When In on Ge's site next to S on Ge's site in diamond-cubic Ge (space group Fd-3m) (at the measured lattice, charge 0, spin 1/2, about C3v symmetry, nucleus: Ge with 4 Ge at 2.45 to 2.46 Å, 9.8 Å from the atom with the most spin, mean of 3 alike) is calculated with DD-PBE0 on HSE06 geometries (remark: the cell is far too small for this state; sensitive to the k-mesh; rough, as it's sensitive to the k-mesh; the isotropic part lacks core polarization), the ⁷³Ge Fermi contact hyperfine interaction is -7.95 MHz and the anisotropic ⁷³Ge hyperfine coupling constant b (A∥ = a + 2b) is -0.11 MHz.
When Al on Ge's site next to Si on Ge's site in α-quartz GeO2 (space group P3121) (charge +1, spin 1, about C1 symmetry, nucleus: Ge with 4 O at 1.71 to 1.86 Å, 1.86 Å from the atom with the most spin) is calculated with PBEsol on HSE06 geometries (remark: the isotropic part lacks core polarization), the ⁷³Ge Fermi contact hyperfine interaction is 5.70 MHz and the anisotropic ⁷³Ge hyperfine coupling constant b (A∥ = a + 2b) is 0.14 MHz.